Simulation summary

CuAlSTe (space group No. 24) by PET-OMat-S (machine-learned potential) → enthalpy of formation -0.52 eV per atom
MgMnF₆ (space group No. 149) by DFT-PBEsol → enthalpy of formation -2.79 eV per atom
Re₁₃Fe₃ (space group No. 38) by MACE-MPA-0 (machine-learned potential) → enthalpy of formation 0.09 eV per atom
Zn₂SnPbAs₂Sb₂ (space group No. 1) by DFT-PBEsol → enthalpy of formation 0.02 eV per atom
In₆GaP₂Sb₅ (space group No. 160) by DFT (r2SCAN) → enthalpy of formation -0.20 eV per atom
Cd3Zn2Te5 (space group R3m) by WC → enthalpy of formation -0.29 eV per atom
Au2In2C3 (space group R3m) by PET-MAD-S 1.6 (machine-learned potential) → enthalpy of formation 1.31 eV per atom
Ni7Sb (space group P-6m2) by AM05 (remark: doubtful: it includes the strain energy of another functional's geometry) → enthalpy of formation -0.05 eV per atom
MgSc₂HfO₆ (space group No. 146) by MS0 → enthalpy of formation -3.58 eV per atom
GeBi₂Se₄ (space group No. 119) by SevenNet-l3i5 (machine-learned potential) → enthalpy of formation -0.25 eV per atom
Ru₄Co₂NiAl₇ (space group No. 12) by DFT-PBEsol → enthalpy of formation -0.67 eV per atom
RbFeF₆ (space group No. 166) by DFT (r2SCAN) → enthalpy of formation -2.35 eV per atom
Sc₂MnMoO₆ (space group No. 146) by DFT (r2SCAN) → enthalpy of formation -2.90 eV per atom
ordered NaIn₀.₅Ga₀.₅Se₂ (space group No. 38) by WC (remark: doubtful: it includes the strain energy of another functional's geometry) → enthalpy of formation -0.75 eV per atom
Ca₃Fe₂O₆ (space group No. 167) by DFT-PBEsol → enthalpy of formation -2.32 eV per atom
Ti₂Ag₂CoCuAl₂ (space group No. 115) by hybrid DFT (HSE06) (remark: doubtful) → enthalpy of formation -0.21 eV per atom
CdCoSe₂ (space group No. 115) by r2SCAN+rVV10 (remark: not the ground state) → enthalpy of formation -0.24 eV per atom
Nb₆AgAu₃ (space group No. 38) by r2SCAN+SOC → enthalpy of formation -0.14 eV per atom
NbCdI₄ (space group No. 12) by PET-MAD-S 1.6 (machine-learned potential) (remark: doubtful: it includes the strain energy of another functional's geometry) → enthalpy of formation -0.57 eV per atom
YSi₂ (space group No. 191) by SCAN → enthalpy of formation -0.53 eV per atom
BaYSe2H (space group P4/mmm) by PET-MAD-S 1.6+D3(BJ) (machine-learned potential) → enthalpy of formation -1.87 eV per atom
Ta3Cr7FeAl (space group P3m1) by AM05 (remark: doubtful: it includes the strain energy of another functional's geometry) → enthalpy of formation -0.13 eV per atom
NbTi₂Si₂C₅ (space group No. 156) by WC → enthalpy of formation -0.05 eV per atom
1T-TiSe₂ by rev-vdW-DF2 → enthalpy of formation -1.16 eV per atom